{"compound": "MnLa4OS6", "space_group": "P63mc", "system": "neutral vacancy on the S sublattice (V_S) (5-fold site), supercell of 24 atoms", "method": "r²SCAN", "remark": "not the ground state; doubtful: the run may have ended in a false, metastable or unconverged electronic or spin state", "net magnetic moment of the simulation cell (spin only) [μB]": 8, "largest local magnetic moment (spin contribution) [μB]": 4.158}
{"compound": "pyrochlore Hf2Gd2O7", "system": "Bi atom occupying a Hf lattice site (Bi_Hf), substitution level 1/8", "method": "r²SCAN", "net magnetic moment of the simulation cell (spin only) [μB]": 57, "largest local magnetic moment (spin contribution) [μB]": 6.929}
{"compound": "rubidium erbium oxide (RbErO2)", "space_group": "R-3m", "system": "Zr atom occupying an Er lattice site (Zr_Er), substitution level 1/7", "method": "HSE06", "remark": "doubtful", "net magnetic moment of the simulation cell (spin only) [μB]": 18, "largest local magnetic moment (spin contribution) [μB]": 2.958}
{"compound": "Ca2TiPd3Sb4", "space_group": "C222", "system": "Sn substituting for Sb (site 1 of 3), 1 in 12", "method": "AM05", "remark": "doubtful", "net magnetic moment of the simulation cell (spin only) [μB]": 0.205}